DFT results

HfGeN2 (space group P4/mmm) | PET-MAD-S 1.6 (machine-learned potential) | shear modulus (Hill average): 111.1 GPa | Young's modulus (Hill average): 284.5 GPa | elastic constant C11: 383.8 GPa | elastic constant C12: 146.3 GPa | elastic constant C13: 114.3 GPa | elastic constant C33: 423.2 GPa
TiPtS3Se, isolated sheet, fixed SnPtS3Se cell | LDA (remark: doubtful) | ionization potential: 6.32 eV
ZrN (space group P63/mmc), -2% uniaxial strain along [1-100] | SevenNet-l3i5 (machine-learned potential) (remark: without LO-TO splitting) | top optical phonon: 742 cm⁻¹
Ga2AsBi (space group P-4m2), -0.75% biaxial strain in the (110) plane | PBE | lattice constant a: 4.302 Å | lattice constant c: 6.095 Å | density: 6.233 g/cm³ | mean distance to the nearest neighbour: 2.595 Å | shortest distance from Bi to its first shell of neighbours: 2.726 Å | longest distance from Bi to its first shell of neighbours: 2.726 Å